Computed values

AlB2-type manganese diboride (P6/mmm), yttrium at the manganese position, site fraction 1/8; HSE06; near-Fermi-level density of states (DOS, window half-width ≈ 0.4 eV): 0.136 states/eV per atom; near-E<sub>F</sub> spin polarization: 7.60 %; net μ<sub>spin</sub> per cell: 2.563 μ_B; largest atomic spin magnetic moment: 3.994 μ_B
VLaOSe<sub>2</sub> (C2/m); HSE06; near-Fermi-level density of states (DOS, window half-width ≈ 0.4 eV): 0.025 states/eV per atom; near-E<sub>F</sub> spin polarization: 89.66 %; largest atomic spin magnetic moment: 1.935 μ_B
Hf2NbC3 (P-3m1), Ti substituting for Nb, 1 in 4; rev-vdW-DF2; near-Fermi-level density of states (DOS, window half-width ≈ 0.4 eV): 0.236 states/eV per atom
AlCr<sub>4</sub>Te<sub>8</sub> (F-43m), neutral vacancy on the tellurium sublattice (3-fold site), supercell size: 26 atoms; SCAN+rVV10; near-Fermi-level density of states (DOS, window half-width ≈ 0.4 eV): 0.225 states/eV per atom; near-E<sub>F</sub> spin polarization: 74.30 %; net μ<sub>spin</sub> per cell: 24 μ_B; largest atomic spin magnetic moment: 3.578 μ_B
NiMn<sub>5</sub>S<sub>8</sub> (I-4m2), titanium at the manganese position (6-fold site), site fraction 1/10; PBEsol; near-Fermi-level density of states (DOS, window half-width ≈ 0.4 eV): 0.537 states/eV per atom; near-E<sub>F</sub> spin polarization: -39.79 %; net μ<sub>spin</sub> per cell: 7.053 μ_B; largest atomic spin magnetic moment: 3.392 μ_B
Pd<sub>5</sub>VAs (P4/mmm), antimony at the arsenic position, site fraction 1/4; r²SCAN; near-Fermi-level density of states (DOS, window half-width ≈ 0.4 eV): 0.512 states/eV per atom; near-E<sub>F</sub> spin polarization: 56.55 %; net μ<sub>spin</sub> per cell: 8.528 μ_B; largest atomic spin magnetic moment: 2.078 μ_B
V2Co2Zn (P4/mbm); r²SCAN; near-Fermi-level density of states (DOS, window half-width ≈ 0.4 eV): 0.722 states/eV per atom
Cr3Si-type SnMo<sub>3</sub>, beryllium at the tin position, site fraction 1/8; PBEsol; near-Fermi-level density of states (DOS, window half-width ≈ 0.4 eV): 0.550 states/eV per atom
LuPtSn (P31m), neutral Sn-on-Pt antisite (next to 3 Lu and 6 Sn), 27-atom cell; HISS; near-Fermi-level density of states (DOS, window half-width ≈ 0.4 eV): 0.223 states/eV per atom
AuPdBa<sub>4</sub> (C2/c); r2SCAN+rVV10; near-Fermi-level density of states (DOS, window half-width ≈ 0.4 eV): 0.780 states/eV per atom
MoN (molybdenum mononitride) (P6<sub>3</sub>/mmc); HSE06; near-Fermi-level density of states (DOS, window half-width ≈ 0.4 eV): 0.295 states/eV per atom
D019 Ti3In (P63/mmc), Nb substituting for In, 1 in 6; LDA; near-Fermi-level density of states (DOS, window half-width ≈ 0.4 eV): 1.327 states/eV per atom
WO<sub>2</sub> (tungsten(IV) oxide) (Fm-3m); HSE06; near-Fermi-level density of states (DOS, window half-width ≈ 0.4 eV): 1.107 states/eV per atom
Rh<sub>23</sub>CdTa<sub>8</sub> (P4/mmm); PBEsol; near-Fermi-level density of states (DOS, window half-width ≈ 0.4 eV): 0.603 states/eV per atom
Ir<sub>2</sub>Mg<sub>2</sub>Si (P4/mbm), neutral vacancy on the silicon sublattice, supercell size: 40 atoms; PBEsol; near-Fermi-level density of states (DOS, window half-width ≈ 0.4 eV): 0.323 states/eV per atom
cubic NbBaO<sub>3</sub>, manganese at the niobium position, 25% Mn substitution; WC; near-Fermi-level density of states (DOS, window half-width ≈ 0.4 eV): 0.263 states/eV per atom; near-E<sub>F</sub> spin polarization: -6.05 %; net μ<sub>spin</sub> per cell: 3.907 μ_B; largest atomic spin magnetic moment: 4.124 μ_B
Au5Cu7 (C2/m), neutral O interstitial, 36-atom cell; BEEF-vdW; near-Fermi-level density of states (DOS, window half-width ≈ 0.4 eV): 0.278 states/eV per atom
Al<sub>2</sub>Ir<sub>3</sub>Ta (P4/mmm), indium at the aluminum position, site fraction 1/8; HISS; near-Fermi-level density of states (DOS, window half-width ≈ 0.4 eV): 0.257 states/eV per atom
W<sub>2</sub>Nb<sub>2</sub>Ti<sub>3</sub>N<sub>7</sub> (P3m1); PBEsol; near-Fermi-level density of states (DOS, window half-width ≈ 0.4 eV): 0.376 states/eV per atom
Ni<sub>3</sub>Co<sub>4</sub>FeB<sub>4</sub> (Amm2), manganese at the cobalt position (next to 4 B, 2 Co and 9 Ni), site fraction 1/12; r2SCAN+rVV10; near-Fermi-level density of states (DOS, window half-width ≈ 0.4 eV): 0.580 states/eV per atom; near-E<sub>F</sub> spin polarization: -50.31 %; net μ<sub>spin</sub> per cell: 27.71 μ_B; largest atomic spin magnetic moment: 3.197 μ_B
Co3Ni2O8 (C2/m); r²SCAN; near-Fermi-level density of states (DOS, window half-width ≈ 0.4 eV): 0.423 states/eV per atom; near-E<sub>F</sub> spin polarization: 14.13 %; largest atomic spin magnetic moment: 1.434 μ_B
Ga<sub>5</sub>InSr<sub>3</sub>Ba<sub>2</sub> (P-6m2), cadmium at the gallium position (3-fold site), site fraction 1/20; r²SCAN; near-Fermi-level density of states (DOS, window half-width ≈ 0.4 eV): 0.543 states/eV per atom
InPd<sub>8</sub> (I4/mmm); AM05; near-Fermi-level density of states (DOS, window half-width ≈ 0.4 eV): 1.159 states/eV per atom
SiTe (silicon monotelluride) (R-3m), aluminum at the silicon position, site fraction 1/14; HSE06; near-Fermi-level density of states (DOS, window half-width ≈ 0.4 eV): 0.082 states/eV per atom